Computed values

As replacing Se (As_Se) in TiPt2S5Se (space group P3m1) (1 in every 4 substituted) was studied in GFN1-xTB (tight binding) (remark: doubtful: it relaxed to a cell whose proportions differ from the given one's by over 8%), where its calculated electronic gap between occupied and empty levels equals 0.000 eV.
a MoRh2Al(110) slab (space group P4/mmm) (slab thickness = 6.0 Å) was studied in PBEsol, where its E_vac − EF equals 4.72 eV.
Cr replacing Fe (Cr_Fe) in D019 Fe3Sn (1 in every 18 substituted) was studied in HSE06 (remark: doubtful: the cells may differ in a second way, such as a distortion that only some of them made, so their differences needn't come from the stated change), where its energy of substitution equals 0.34 eV.
Within HSE06, Ba2RuAlO6 (space group Fm-3m) (remark: not the ground state) is found to have a calculated band-gap energy of 1.88 eV.
TiAuGa2 (space group P4/mmm) was studied in PBEsol, where its volume equals 15.7 A^3/atom.
A neutral vacancy on the Cu sublattice (V_Cu) (next to 9 Al and 3 Mo) in NbMoCu2Al8 (space group P312) (cell size N_atoms = 36) was studied in HSEsol, where its density of states N(E) averaged over approximately EF ± 0.4 eV equals 0.410 states/eV per atom.
Rb2CaZn2Se4 (space group C2/m) was studied in HSE06, where its calculated band-gap energy equals 2.77 eV.
The (100) surface of Ti2Nb3Ru5 (space group C2/m) (19.4 Å film) was studied in HSEsol, where its density of states N(E) averaged over approximately EF ± 0.2 eV equals 0.479 states/eV per atom.
Within WC, a Pb7S5Se2(110) slab (space group P-1) (slab thickness = 8.2 Å) is found to have an ionization energy of 4.70 eV.
Within r2SCAN, a neutral vacancy on the Ga sublattice (V_Ga) (site 1 of 3) in a sheet of ordered In0.25Ga0.75Se (cell size N_atoms = 32) (remark: doubtful) is found to have an E_vac − EF of 5.89 eV.
BeZnMg6S8 (space group Amm2) was studied in PBEsol, where its ΔE_mix vs. I-42m BeMg3S4 and I-42m ZnMg3S4 equals 4.406 meV atom⁻¹.
Within r2SCAN, UCoAs2 (space group P4/nmm) is found to have a density of states N(E) averaged over approximately EF ± 0.4 eV of 0.922 states/eV per atom, a spin polarisation near the Fermi level of 42.68 % and a largest local magnetic moment (spin contribution) of 1.681 Bohr magnetons.